Computed values

Calculations on a neutral C interstitial in SnGe2C [No. 187] (calculated in a cell of 32 atoms) with GGA-PBEsol (remark: doubtful: the run may have ended in a false, metastable or unconverged electronic or spin state) yield a net spin moment of the cell of 0.497 μB.

With DFT-LDA, we obtain for a Si dopant on a B site in Li3ScB2O6 [No. 14] (1/8 substitution) a net spin moment of the cell of 1 μB and a largest spin moment on one atom of 0.333 μB.

Calculations on a K dopant on a Sr site (4-fold site) in Sr2CuInO3S [No. 129] (1/8 substitution) with vdW-DF2 (remark: doubtful) yield a net spin moment of the cell of 0.224 μB and a largest spin moment on one atom of 0.029 μB.

With r2SCAN+D3(BJ), we obtain for a Bi dopant on a W site in wolframite-type MgWO4 [No. 13] (1/8 substitution) a net spin moment of the cell of 1 μB and a largest spin moment on one atom of 0.325 μB.

With GGA-PBEsol, we obtain for a Mn dopant on an Al site in chalcopyrite CuAlSe2 (1/8 substitution) a net spin moment of the cell of 4 μB and a largest spin moment on one atom of 3.842 μB.

Calculations on a Lu dopant on a Sn site in alpha-PbO2-type SnO2 [No. 60] (1/8 substitution) with r2SCAN+rVV10 yield a net spin moment of the cell of 1 μB and a largest spin moment on one atom of 0.172 μB.

Calculations on a neutral Fe-site vacancy in Na2NiFeF7 weberite (calculated in a cell of 44 atoms) with EV93 (remark: not the ground state) yield a net spin moment of the cell of 20 μB and a largest spin moment on one atom of 4.155 μB.

With LAK, we obtain for a neutral As-site vacancy (site 2 of 4) in Ga6Al2As7Sb [No. 25] (calculated in a cell of 32 atoms) (remark: doubtful) a net spin moment of the cell of 0.986 μB and a largest spin moment on one atom of 0.164 μB.

Calculations on a Sb dopant on a Te site (next to 4 Hg) in CdHg4Te5 [No. 82] (1/15 substitution) with HSE (remark: doubtful) yield a net spin moment of the cell of 0.250 μB and a largest spin moment on one atom of 0.037 μB.

Calculations on a neutral interstitial O atom in UWB4 [No. 65] (calculated in a cell of 24 atoms) with HSE (remark: doubtful) yield a net spin moment of the cell of 5.889 μB.

With GGA-PBEsol, we obtain for a neutral Tl vacancy in SmTl [Pm-3m] (32-atom cell) (remark: doubtful) a net spin moment of the cell of 95.6 μB.

With DFT-LDA, we obtain for a K dopant on a Sr site (site 3 of 3) in Sr3Sc4O9 [No. 146] (1/6 substitution) (remark: doubtful: the moment doesn't fit the electron count, so bands are partly filled on this k-mesh) a net spin moment of the cell of 0.882 μB and a largest spin moment on one atom of 0.210 μB.

With r²SCAN, we obtain for Sb substituting for S (site 1 of 3) in AgCu2PS4 [Pmn21] (1 in 16) a net spin moment of the cell of 1 μB and a largest spin moment on one atom of 0.176 μB.

Calculations on a neutral Ga vacancy (site 1 of 4) in Ga4TeS3 [P3m1] (32-atom cell) with r2SCAN+D3(BJ)-ATM (remark: doubtful: the moment doesn't fit the electron count, so bands are partly filled on this k-mesh) yield a net spin moment of the cell of 0.750 μB and a largest spin moment on one atom of 0.062 μB.

Calculations on a N dopant on an O site (next to 1 Co, 1 Cu and 2 Ni) in CuCoNiO4 [No. 74] (1/16 substitution) with vdW-DF-cx yield a net spin moment of the cell of 0.974 μB and a largest spin moment on one atom of 0.209 μB.

With r²SCAN, we obtain for a Mo dopant on a Zn site in trirutile ZnTa2O6 (1/4 substitution) a net spin moment of the cell of 2 μB.

With r²SCAN, we obtain for a neutral O-site vacancy (site 3 of 4) in LiFeSiO4 [No. 7] (calculated in a cell of 28 atoms) (remark: doubtful) a net spin moment of the cell of 20 μB.

With GGA-PBEsol, we obtain for a neutral Zn-site vacancy (site 1 of 4) in Mg3HgZn4Te8 [No. 156] (calculated in a cell of 48 atoms) (remark: doubtful: the moment doesn't fit the electron count, so bands are partly filled on this k-mesh) a net spin moment of the cell of 1.332 μB and a largest spin moment on one atom of 0.152 μB.

Calculations on an In dopant on a Sn site in Ba3HfSn2O9 [No. 164] (1/6 substitution) with DFT-LDA (remark: doubtful) yield a net spin moment of the cell of 0.002 μB and a largest spin moment on one atom of 0.000 μB.

Calculations on a S dopant on a Cl site in Cs2AgInCl6 [No. 139] (1/18 substitution) with r2SCAN+D4 yield a net spin moment of the cell of 1 μB and a largest spin moment on one atom of 0.526 μB.

Calculations on a Nb dopant on a Hf site (site 1 of 2) in Hf4ZrS10 [No. 164] (1/12 substitution) with BEEF-vdW yield a net spin moment of the cell of 1.012 μB and a largest spin moment on one atom of 0.568 μB.

Calculations on a C dopant on a N site (site 4 of 6) in AlB2N3 [No. 6] (1/36 substitution) with rev-vdW-DF2 yield a net spin moment of the cell of 1 μB and a largest spin moment on one atom of 0.311 μB.

With DFT-LDA, we obtain for a neutral F-site vacancy (next to 1 La and 1 Mn) in LaMnF5 [No. 15] (calculated in a cell of 28 atoms) (remark: not the ground state; doubtful: the run may have ended in a false, metastable or unconverged electronic or spin state) a net spin moment of the cell of 19 μB.

With r²SCAN, we obtain for a Pb dopant on a Tl site (site 1 of 2) in KNaTl2Br4 [No. 10] (1/8 substitution) a net spin moment of the cell of 0.999 μB and a largest spin moment on one atom of 0.261 μB.